Calculated properties

Sc5Hf3N8 (R-3m)
functional: DFT (r2SCAN)
remark: without LO-TO splitting
highest Γ-point phonon frequency: 618 1/cm

BaSiTeO6 (P312)
functional: DFT (r2SCAN)
remark: without LO-TO splitting
highest Γ-point phonon frequency: 747 1/cm

Ti3C2N (Immm)
functional: DFT (r2SCAN)
remark: without LO-TO splitting
highest Γ-point phonon frequency: 685 1/cm

NH4In(HPO3)2 (P6_3mc)
functional: r2SCAN+rVV10
remark: has imaginary modes; without LO-TO splitting
highest Γ-point phonon frequency: 3470 1/cm

Sb2OSeS (C2/m)
functional: r2SCAN+rVV10
remark: without LO-TO splitting
highest Γ-point phonon frequency: 610 1/cm

Rb2RhF6 (P-3m1)
functional: DFT (r2SCAN)
remark: without LO-TO splitting
highest Γ-point phonon frequency: 577 1/cm

Fe3Sb4O6F6 (R3m)
functional: r2SCAN+U
remark: has imaginary modes; without LO-TO splitting
highest Γ-point phonon frequency: 728 1/cm

SrSn2Se3 (Immm)
functional: r2SCAN+rVV10
remark: has imaginary modes; without LO-TO splitting
highest Γ-point phonon frequency: 179 1/cm

Cs2U2O7 (C2/m)
functional: DFT (r2SCAN)
remark: without LO-TO splitting
highest Γ-point phonon frequency: 772 1/cm

Ca4Mg4Fe3H22 (P-43m)
functional: DFT (r2SCAN)
remark: without LO-TO splitting
highest Γ-point phonon frequency: 1894 1/cm

Rb2YPuO6 (Fm-3m)
functional: DFT (r2SCAN)
remark: without LO-TO splitting
highest Γ-point phonon frequency: 752 1/cm

V(PO4)F (P-1)
functional: r2SCAN+U
remark: without LO-TO splitting
highest Γ-point phonon frequency: 1155 1/cm